Calculated properties

When gold in an interstitial position (Auᵢ) in Si (with the pure elements as reservoirs) is calculated with rev-vdW-DF2 with HSE06 band edges (remark: a lower state may be missing; not checked against measurements), the formation energy for E_F in the middle of the band gap is 2.70 eV and the most stable charge state with the Fermi level at midgap is 1 e.

When Pb on Si's site in α-quartz SiO2 (space group P3221) (in the growth that favours it most, with chemical potentials relative to the elements of -1.69 eV for Pb and -6.86 eV for Si) is calculated with r2SCAN with HSE06 band edges (remark: not converged with the cell's size; not checked against measurements), the charge-state 0 formation energy (E_F at the VB maximum) is 2.79 eV, the charge-state -1 formation energy (E_F at the VB maximum) is 7.43 eV, the charge-state -2 formation energy (E_F at the VB maximum) is 12.35 eV and the formation energy for E_F in the middle of the band gap is 2.79 eV.

We ran HSE06 hybrid DFT on tetragonal (P42/nmc) ZrO2 with Ge on 6.25% of the cation sites (stress-free, one quasi-random Zr30Ge2O64 cell) (remark: not checked against measurements) and found that its one third of the trace of the optical dielectric tensor is 4.67.

We ran optB88-vdW//rev-vdW-DF2 on Si₃H₈ adsorbed on Ru/Si-terminated CsCl-type RuSi(110) (remark: the same calculation in rev-vdW-DF2 missed its lab check on binding energies; an adsorbate has partly split) and found that its Gibbs free energy change on adsorption (harmonic) at 200 °C and 10 Pa is -1.96 eV, its Gibbs free energy change on adsorption (harmonic) at 300 °C and 10 Pa is -1.65 eV and its Gibbs free energy change on adsorption (harmonic) at 400 °C and 10 Pa is -1.34 eV.

When a single Pt adatom on Al(111) is calculated with GGA-PBEsol (remark: the same calculation in r2SCAN+rVV10 missed its lab check on metal adatoms), the adatom adsorption energy, E_ads = E(slab+atom) − E(slab) − E(atom) is -6.728 eV.

We ran HSE06 on r2SCAN geometries on an O atom (bonded to 2 In and 2 Zn; 2.70 Å from the defect) at interstitial H (charge -1; as a hydroxyl; nearest metals Ga at 2.4 Å, Zn at 2.4 Å, Zn at 2.6 Å, Zn at 2.7 Å and Zn at 2.9 Å) in non-crystalline In–Ga–Zn oxide with [In]:[Ga]:[Zn] = 2:1:2 (remark: such values missed their lab check; a learned potential made the glass; metals trap two of the electrons, and in HSE06 such forms are almost never as stable as charge +1; includes a lasting rearrangement of the glass) and found that its nuclear quadrupole coupling constant C_Q of ¹⁷O is 2.04 MHz.

When ruthenium on an iridium site at an antiphase domain boundary lying on (110) in IrAl (space group Pm3̄m, No. 221) (with a shift of 1/2[1-11], after sliding sideways from the ideal structure) is calculated with PBEsol on r2SCAN geometries (remark: not checked against measurements), the E_seg at the site nearest the fault plane, negative for binding is 0.754 eV and the minimum segregation energy among sites near the fault, negative if attractive is 0.227 eV.

We ran CCSD(T)//ωB97X-D3(BJ) on the gas-phase dissociation FeCpH → FeCp + H (remark: not checked against measurements; a ground state's spin is unsure) and found that its BDE(0 K) is 3.13 eV.

When adsorbed Ag cluster of size n = 5 on Cu(111) (lowest form found, unreacted with the surface) is calculated with RPBE (remark: the same calculation in r2SCAN+rVV10 missed its lab check), the energy per atom to break the cluster up completely into isolated adatoms on the surface is 0.06 eV, the reaction energy for cluster(N) → cluster(N−1) + isolated adatom, all adsorbed is 0.15 eV, the formation energy per atom relative to the bulk metal is 0.11 eV, the E_b/n relative to isolated gas-phase atoms (positive = bound) is 1.90 eV and the energy required to break up into separate 3- and 2-atom clusters on the surface is 0.26 eV.

When gaseous Ge(CH2tBu)Cl3 (name: trichloro(neopentyl)germane) is calculated with ωB97M-V//ωB97X-D3(BJ) (remark: the ion is at best metastable), the energy of the relaxed cation relative to the cation at the neutral geometry is -0.73 eV.

When a surface Hf atom (bonded to 6 O, and to F of the adsorbate; 3.2 Å below the adsorbate-free surface's top heavy atom; one of 2 alike) beside intact adsorbed HfF4 on amorphous HfO₂ with a surface OH density of 6.7 nm⁻² (coverage 0.84 per nm²) is calculated with r2SCAN+rVV10 (remark: one small patch, and a learned potential made the glass), the minimum Hf–O bond length is 2.03 Å, the Hf-O bond length (max) is 2.44 Å and the interatomic distance of the Hf-F bond (substrate to adsorbate) is 2.21 Å.

We ran RPBE//rev-vdW-DF2 on bond cleavage in SiH₂Cl₂* giving SiH₂Cl* + Cl* on Si-terminated C54-TiSi₂(111) after preadsorption of 17.6 Ti atoms nm⁻² (1.36 nm² cell) (remark: the program warned about an electronic state; an adsorbed state may be short-lived; no saddle, as the path falls straight to the products; a reactant or product has no intact minimum; further bonds break past the saddle) and found that its energy of the highest point on the proposed reaction path with respect to the isolated adsorbed products is 3.66 eV.

When substitutional Pd on the Si sublattice paired with a single Si vacancy in Pd₂Si (space group P6̄2m, No. 189) is calculated with r2SCAN + transition-state theory with r2SCAN vibrations (remark: this method missed its lab check on diffusion in compounds; the vibrations may not be converged with the k-points; a lower path may exist; may not be converged with the cell's size; the crystal distorts easily, so it may depend on the cell; may be far off, as the crystal is nearly unstable; an unusually small prefactor, for which the harmonic approximation is untested), the log10 of the basal-plane defect diffusion coefficient in cm²/s at 300 °C is -20.3.

When a Si atom (bonded to 4 Si at 2.34 to 2.35 Å; 2.7 Å from the defect's centre; 7.2 Å into the Si from the Si/SiO2 interface at the channel's lower face) at interstitial H (charge -1; 7.4 Å into the Si from the Si/SiO2 interface at the channel's lower face) in a stack of HfO2/SiO2 on Si(001) is calculated with HSE06 hybrid DFT (remark: one small model of the interface), the q_IAO(Si) in the ground state is 0.00 e.

We ran RPBE//rev-vdW-DF2 on the reaction Co(tmeda)Cl* + AlH(CH3)2Cl* → Co(tmeda)(CH3)Cl* + AlH(CH3)Cl* on Al/Co-terminated CoAl(110) (tmeda: tetramethylethylenediamine) (remark: this method puts whole depositions too far uphill) and found that its reaction energy at infinite separation of the adsorbed species is 0.35 eV.

We ran r2SCAN+rVV10 on the reaction Al-N + HBr → Al-Br + H-N of one molecule with one Al-N bond in non-crystalline AlN (at one 1.84 Å bond picked for a low transition state and for a low product, with the attacked Al bonded to 4 N, and the leaving N to 3 Al at angles of 104° and 120° to the bond) (remark: this method missed its lab check on reaction energies; a learned potential made the glass; other bonds change too; the search is unsure in glasses with a metal; the molecule falls apart with no barrier; the attacked bond doesn't fully break) and found that its ΔE_r with respect to the isolated gas molecule and the empty glass host (exothermic if < 0) is -0.79 eV.

When SiCl₃CH₃(ads) → CH₃(ads) + SiCl₃(ads) on RhSi(011) with Si termination, MnP structure type, axes b < a < c is calculated with harmonic transition-state theory on r2SCAN+rVV10//rev-vdW-DF2 (remark: the same calculation in rev-vdW-DF2 missed its lab check on barriers; a structure isn't fully relaxed), the log₁₀ of the forward rate constant k_f (s⁻¹) at 200 °C is -7.6, the log₁₀ of the forward rate constant k_f (s⁻¹) at 300 °C is -3.9, the log₁₀ of the forward rate constant k_f (s⁻¹) at 400 °C is -1.4, the log10(k_rev/s⁻¹) at 300 °C, per site at unit coverages is -12.7 and the log10 of the reactive sticking probability at 300 °C is -15.7.

When Bi on B's site in h-BN (space group P63/mmc) is calculated with HSE06 hybrid DFT, the highest stable defect charge state is 1 e and the lowest stable charge state is -2 e.

When a Ga atom (bonded to 4 O; 3.92 Å from the defect) at an O vacancy (charge 0; the missing O was bonded to 1 In, 1 Ga and 1 Zn; nearest metals In at 1.7 Å, Zn at 2.0 Å, Ga at 2.1 Å, Zn at 2.8 Å and Ga at 3.1 Å) in amorphous InGaZnO₄ cooled from the melt at 3 K/ps is calculated with r2SCAN meta-GGA (remark: not checked against measurements; a learned potential made the glass; it may ionize in a larger cell; with the core hole its sign may differ), the initial-state chemical shift of the Ga 1s binding energy from its mean in the defect-free film is -0.05 eV and the initial-state Ga 1s core-level binding energy shift relative to the same atom in the defect-free structure is -0.02 eV.

We ran r2SCAN ΔSCF on r2SCAN+rVV10 geometries on a Cl atom (bonded to Ti of the surface; one of 2 alike) of the adsorbed product of the step HfCl3* → HfCl2* + Cl* (earlier: HfCl4 dissociates at its bond to Cl) on bare (100) face of TiN (coverage 0.86 per nm²) (remark: its lab check passed, but had no case like this; the product may have lower forms) and found that its Fermi-referenced Cl 2p3/2 XPS binding energy calibrated to a single measured peak is 197.94 eV.

We ran r2SCAN ΔSCF on r2SCAN+rVV10 geometries on an N atom (in C7H14HfN3; bonded to 2 H, N and Hf; donating an H bond to N) of the adsorbed product of the step N-Hf(C5H5)(NMe2)2* + N2H4 → N-Hf(C5H5)(NMe2)(NHNH2)* + HNMe2 (earlier: HfCp(NMe2)3 binds at N-H and loses NMe2 as HNMe2) on β-Si3N4(0001) with 6.0 NH2 and 6.0 NH per nm² (coverage 0.67 per nm²) (remark: not checked against measurements; the product may have lower forms) and found that its N 1s binding energy minus that of N bonded to 2 H and N in gaseous N₂H₄ is -1.31 eV, its initial-state N 1s binding energy shift with respect to N bound to 2 H and another N in gaseous N₂H₄ is 0.83 eV and its relaxation contribution to the N 1s chemical shift, referenced to nitrogen bonded to 2 H and one N in the free N₂H₄ molecule is -2.14 eV.

We ran optB88-vdW//rev-vdW-DF2 on the reaction HCOOH* → CHOH* + O* on Ru(0001) (remark: not checked against measurements) and found that its reaction energy at infinite separation of the adsorbed species is -0.56 eV.

We ran GGA-PBEsol on (Y, Ge)-codoped HfO₂ in the antipolar Pbca structure (12.5% and 6.25% cation substitution, respectively, with compensating vacancies at 3.12% of O sites) (stress-free, one quasi-random Hf26Y4Ge2O62 cell) (remark: not checked against measurements) and found that its pseudocubic lattice parameter, shortest axis is 5.050 Å, its b_pc (a_pc ≤ b_pc ≤ c_pc) is 5.083 Å and its longest pseudocubic axis is 5.214 Å.

When the gas-phase dissociative ionization e⁻ + MnO(OH)2 → Mn(OH)2⁺ + O + 2 e⁻ is calculated with ωB97M-V//ωB97X-D3(BJ) (remark: not checked against measurements; unsure, as CCSD(T) disagrees), the thermodynamic threshold energy at 0 K is 12.13 eV.